Computed values

Crystal; Symmetry; System; Functional; Remark; Defect formation enthalpy ΔHf [eV]
YSc4InN6; No. 164; neutral nitrogen vacancy defect (Vac_N) (next to 6 Sc), 36-atom supercell, elemental reference states; MACE-MPA-0 (machine-learned potential); -; 3.29
Ba2Ca2PBiO; I4mm; neutral P vacancy, 35-atom cell, from the pure elements; vdW-DF2; doubtful: it includes the strain energy of another functional's geometry; 4.01
HfCo2Ga; P63/mmc; neutral Co vacancy, 32-atom cell, from the pure elements; r2SCAN; doubtful: the cells may be in different spin or electronic states, so their differences needn't come from the stated change; -0.68
In6Ga2TeSe7; -; neutral gallium-on-selenium antisite defect (Ga_Se) (site 4 of 7) in a sheet, 32-atom supercell, elemental reference states; AM05; doubtful: it includes the strain energy of another functional's geometry; 3.07
Mo3ReS7Te; Pm; neutral S vacancy (site 2 of 7), 24-atom cell, from the pure elements; HSE06; doubtful: it includes the strain energy of another functional's geometry; 3.39
W3MoS6Se2; P-6m2; neutral S interstitial, 36-atom cell, from the pure elements; HSE06; doubtful: it includes the strain energy of another functional's geometry; 1.68
AgTl3Te2; No. 14; neutral tellurium-on-thallium antisite defect (Te_Tl) (8-fold site), 24-atom supercell, elemental reference states; LAK; doubtful: it includes the strain energy of another functional's geometry; 1.60
Rb2PtAs2; No. 15; neutral platinum self-interstitial (Pt_i), 30-atom supercell, elemental reference states; HSE06; -; 0.74
InGa2P2As; No. 156; neutral phosphorus vacancy defect (Vac_P) (site 1 of 4), 36-atom supercell, elemental reference states; PET-OMAD-S (machine-learned potential); -; 3.10
Mg3Pd12Al; No. 123; neutral palladium vacancy defect (Vac_Pd) (site 4 of 5), 32-atom supercell, elemental reference states; r2SCAN; -; 1.22
PbCdSnTe3; No. 1; neutral cadmium vacancy defect (Vac_Cd) (site 1 of 2), 36-atom supercell, elemental reference states; BEEF-vdW; doubtful: it includes the strain energy of another functional's geometry; 0.81
SrMgPt2Zn; No. 119; neutral zinc-on-magnesium antisite defect (Zn_Mg), 25-atom supercell, elemental reference states; r2SCAN; -; 0.34
Ag4Cu3; No. 166; neutral copper vacancy defect (Vac_Cu) (next to 12 Cu), Ag-rich case, periodic cell with 28 atoms; LDA; doubtful: it includes the strain energy of another functional's geometry; 1.67
TaVPt6; No. 123; neutral vanadium-on-tantalum antisite defect, 32-atom supercell, elemental reference states; r2SCAN; -; 0.53
Sn3Si4Ge7; No. 44; neutral tin vacancy defect (Vac_Sn) (site 3 of 3), 28-atom supercell, elemental reference states; r2SCAN+SOC; doubtful: it includes the strain energy of another functional's geometry; 2.78
ordered W0.5Mo2.5Al; No. 115; neutral tungsten vacancy defect (Vac_W), 32-atom supercell, elemental reference states; MS0; doubtful: it includes the strain energy of another functional's geometry; 3.52